[CCSD(T)//ωB97X-D3(BJ)] gas-phase reaction TiCl4 + Si(CH3)(OSiH3)3 → Ti(CH3)Cl3 + SiCl(OSiH3)3, second reactant: a molecular model of a methyl; surface modeled: a low-k organosilicate (remark: not checked against measurements): reaction enthalpy at 298 K = 63.5 kJ/mol